tetragonal Hf<sub>10</sub>VSb<sub>5</sub> in I422 by DFT-r2SCAN → net magnetization 0.0 Bohr magnetons per atom
orthorhombic TaCo<sub>6</sub>Ga<sub>5</sub> in Cmmm by DFT-r2SCAN → maximum spin moment within an atomic sphere 0.96 Bohr magnetons